| Compound | System | Functional | Remark | Result |
|---|---|---|---|---|
| amorphous InGaZnO4 surface bearing 6.9 OH groups per nm² | reaction O-SiH2Cl* + H2O → O-SiH2(OH)* + HCl (co-reactant's ligand exchange; following O-H* + SiH2Cl2 → O-SiH2Cl* + HCl; the grafted Si is bonded to one O of the surface), 1.16 nm² surface cell | rev-vdW-DF2//r2SCAN+rVV10 | not checked against measurements; one patch of a glass that a learned potential made | adsorption energy before reaction (negative if bound) -0.68 eV; reaction energy (from the separated reactants to the separated products, at the best site found) -0.11 eV |
| amorphous Ga-Zn oxide (Ga:Zn = 2:1) | O atom (bonded to 3 Ga; 2.99 Å from the defect) at an O vacancy (charge 0; the missing O was bonded to 2 Ga and 1 Zn; nearest metals Ga at 1.4 Å, Ga at 1.7 Å, Zn at 2.1 Å, Ga at 3.5 Å and Ga at 3.8 Å) | r²SCAN | not checked against measurements; a learned potential made the glass; with the core hole its sign may differ | initial-state O 1s binding-energy shift (relative to its element's mean in the defect-free film) -0.20 eV; initial-state O 1s binding-energy shift (relative to the same atom without the defect) -0.08 eV |